[r2SCAN] Cd3Te2Se (Cc), temperature: 600, carriers: holes, doping: 19: ratio of the best axis's peak power factor with holes at 600 K by AMSET to the worst axis's at that doping = 1.2, peak figure of merit with holes at 600 K for an assumed lattice = 0.42, holes' deformation potential = 1.9 eV, electronic permittivity, as AMSET was given it = 7.2
[r2SCAN] chalcopyrite CdSiP₂, temperature: 600, carriers: holes, doping: 19: ratio of the best axis's peak power factor with holes at 600 K by AMSET to the worst axis's at that doping = 1.3, peak figure of merit with holes at 600 K for an assumed lattice = 0.85, holes' deformation potential = 1.0 eV, electronic permittivity, as AMSET was given it = 9.6
[r2SCAN] Tl₂P₂S₆ (Immm), temperature: 600, carriers: holes, doping: 19: ratio of the best axis's peak power factor with holes at 600 K by AMSET to the worst axis's at that doping = 11.4, peak figure of merit with holes at 600 K for an assumed lattice = 0.17, holes' deformation potential = 1.2 eV, electronic permittivity, as AMSET was given it = 5.8
[r2SCAN] chalcopyrite CuBS₂, temperature: 600, carriers: holes, doping: 19: ratio of the best axis's peak power factor with holes at 600 K by AMSET to the worst axis's at that doping = 1.8, peak figure of merit with holes at 600 K for an assumed lattice = 1.08, holes' deformation potential = 0.8 eV, electronic permittivity, as AMSET was given it = 7.8, static permittivity, as AMSET was given it = 9.1, polar phonon's effective energy = 65 meV
[r²SCAN+U] Ca₄Ag₂O₇ (P2₁/c), temperature: 600, carriers: holes, doping: 19: ratio of the best axis's peak power factor with holes at 600 K by AMSET to the worst axis's at that doping = 12.1, peak figure of merit with holes at 600 K for an assumed lattice = 0.16, holes' deformation potential = 1.9 eV, electronic permittivity, as AMSET was given it = 6.7, static permittivity, as AMSET was given it = 17.5
[r2SCAN] wurtzite-stannite Cu₂MgSiSe₄, temperature: 600, carriers: holes, doping: 19: ratio of the best axis's peak power factor with holes at 600 K by AMSET to the worst axis's at that doping = 3.4, peak figure of merit with holes at 600 K for an assumed lattice = 0.35, holes' deformation potential = 1.0 eV, electronic permittivity, as AMSET was given it = 7.0, static permittivity, as AMSET was given it = 9.0, polar phonon's effective energy = 35 meV
[r2SCAN] Sr₃TaSb₃O (Pnma), temperature: 600, carriers: holes, doping: 19: ratio of the best axis's peak power factor with holes at 600 K by AMSET to the worst axis's at that doping = 16.7, peak figure of merit with holes at 600 K for an assumed lattice = 0.16, holes' deformation potential = 1.8 eV, electronic permittivity, as AMSET was given it = 8.0